| Formula | Space group | Theory | Result |
|---|---|---|---|
| YIr2CuB | P4/mmm | r2SCAN meta-GGA | Ir-site V_zz 23.7 ×10²¹ V/m²; (V_xx − V_yy)/V_zz at the Ir site 0.79; modulus of the iridium nuclear quadrupole coupling e²Qq/h 468 MHz; highest NQR transition frequency for Ir 257 MHz |
| EuAuIn | No. 62 | r2SCAN meta-GGA | Au-site V_zz 22.7 ×10²¹ V/m²; (V_xx − V_yy)/V_zz at the Au site 0.21 |
| NbAuIn2 | No. 123 | r2SCAN meta-GGA | Au-site V_zz 23.5 ×10²¹ V/m²; (V_xx − V_yy)/V_zz at the Au site 0.00 |
| SrPt3In3 | P63/m | r2SCAN meta-GGA | Pt-site V_zz 29.0 ×10²¹ V/m²; (V_xx − V_yy)/V_zz at the Pt site 0.09 |
| Ca5Au2In | No. 140 | r2SCAN meta-GGA | Au-site V_zz -15.5 ×10²¹ V/m²; (V_xx − V_yy)/V_zz at the Au site 0.14; modulus of the gold nuclear quadrupole coupling e²Qq/h 205 MHz; highest NQR transition frequency for Au 103 MHz |
| Pd5AuBi4 | I4 | r2SCAN meta-GGA | Au-site V_zz -18.4 ×10²¹ V/m²; (V_xx − V_yy)/V_zz at the Au site 0.00; modulus of the gold nuclear quadrupole coupling e²Qq/h 243 MHz; highest NQR transition frequency for Au 122 MHz |
| Sr2Pt2Zn3 | No. 12 | r2SCAN meta-GGA | Pt-site V_zz 25.7 ×10²¹ V/m²; (V_xx − V_yy)/V_zz at the Pt site 0.67 |
| SrCuAuSi2 | No. 119 | r2SCAN meta-GGA | Au-site V_zz -3.51 ×10²¹ V/m²; (V_xx − V_yy)/V_zz at the Au site 0.00; modulus of the gold nuclear quadrupole coupling e²Qq/h 46.4 MHz; highest NQR transition frequency for Au 23.2 MHz |
| CaSnSe2 | P4/mmm | r²SCAN+rVV10 | Sn-site V_zz 0.63 ×10²¹ V/m²; (V_xx − V_yy)/V_zz at the Sn site 0.00 |
| C4H12FNO4Os | No. 39 | r²SCAN+rVV10 | Os-site V_zz 7.88 ×10²¹ V/m²; (V_xx − V_yy)/V_zz at the Os site 0.45 |
| Ba4MgIn3 | P4/mmm | r2SCAN meta-GGA | Ba-site V_zz 1.93 ×10²¹ V/m²; (V_xx − V_yy)/V_zz at the Ba site 0.84; modulus of the barium nuclear quadrupole coupling e²Qq/h 11.0 MHz; highest NQR transition frequency for Ba 6.12 MHz; Mg-site V_zz 0.05 ×10²¹ V/m²; (V_xx − V_yy)/V_zz at the Mg site 0.00 |
| Ni2Ir | P-3m1 | r2SCAN meta-GGA | Ir-site V_zz 7.79 ×10²¹ V/m²; (V_xx − V_yy)/V_zz at the Ir site 0.00 |
| Ca12As6N | No. 148 | r²SCAN+rVV10 | As-site V_zz -4.68 ×10²¹ V/m²; (V_xx − V_yy)/V_zz at the As site 0.43; modulus of the arsenic nuclear quadrupole coupling e²Qq/h 35.2 MHz; highest NQR transition frequency for As 18.1 MHz; N-site V_zz 1.19 ×10²¹ V/m²; (V_xx − V_yy)/V_zz at the N site 0.00 |
| La2PtGa2 | No. 12 | r2SCAN meta-GGA | Pt-site V_zz 43.1 ×10²¹ V/m²; (V_xx − V_yy)/V_zz at the Pt site 0.05 |
| Sc4Cu3Au | Pmmm | r2SCAN meta-GGA | Au-site V_zz 9.00 ×10²¹ V/m²; (V_xx − V_yy)/V_zz at the Au site 0.17; modulus of the gold nuclear quadrupole coupling e²Qq/h 119 MHz; highest NQR transition frequency for Au 59.8 MHz |
| Pt2AuZn | P4/mmm | r2SCAN meta-GGA | Pt-site V_zz 7.02 ×10²¹ V/m²; (V_xx − V_yy)/V_zz at the Pt site 0.00; Au-site V_zz -2.54 ×10²¹ V/m²; (V_xx − V_yy)/V_zz at the Au site 0.00; modulus of the gold nuclear quadrupole coupling e²Qq/h 33.6 MHz; highest NQR transition frequency for Au 16.8 MHz |
| CsNiIrBr6 | No. 149 | r²SCAN+U+rVV10 | Ir-site V_zz 2.11 ×10²¹ V/m²; (V_xx − V_yy)/V_zz at the Ir site 0.00; modulus of the iridium nuclear quadrupole coupling e²Qq/h 41.6 MHz; highest NQR transition frequency for Ir 20.8 MHz |
| La2RhPdAu | No. 11 | r2SCAN meta-GGA | Au-site V_zz 23.9 ×10²¹ V/m²; (V_xx − V_yy)/V_zz at the Au site 0.14; modulus of the gold nuclear quadrupole coupling e²Qq/h 317 MHz; highest NQR transition frequency for Au 159 MHz |
| Ca2HgAs2 | No. 36 | r²SCAN+rVV10 | Hg-site V_zz 13.9 ×10²¹ V/m²; (V_xx − V_yy)/V_zz at the Hg site 0.48; modulus of the mercury nuclear quadrupole coupling e²Qq/h 130 MHz; highest NQR transition frequency for Hg 67.4 MHz |
| LaPdPtIn | No. 160 | r2SCAN meta-GGA | Pt-site V_zz 22.8 ×10²¹ V/m²; (V_xx − V_yy)/V_zz at the Pt site 0.00 |
| ZrPt2Cu | P4/mmm | r2SCAN meta-GGA | Pt-site V_zz -17.9 ×10²¹ V/m²; (V_xx − V_yy)/V_zz at the Pt site 0.00 |
| Hg2MnTa2Se6 | No. 12 | r²SCAN+rVV10 | Hg-site V_zz -3.24 ×10²¹ V/m²; (V_xx − V_yy)/V_zz at the Hg site 0.13; modulus of the mercury nuclear quadrupole coupling e²Qq/h 30.3 MHz; highest NQR transition frequency for Hg 15.2 MHz; (V_xx − V_yy)/V_zz at the Mn site 0.73 |
| YNb2Ir2 | No. 139 | r2SCAN meta-GGA | Ir-site V_zz -19.5 ×10²¹ V/m²; (V_xx − V_yy)/V_zz at the Ir site 0.00; modulus of the iridium nuclear quadrupole coupling e²Qq/h 385 MHz; highest NQR transition frequency for Ir 192 MHz |
| BaPt2Ge2 | No. 139 | r2SCAN meta-GGA | Pt-site V_zz 6.62 ×10²¹ V/m²; (V_xx − V_yy)/V_zz at the Pt site 0.00 |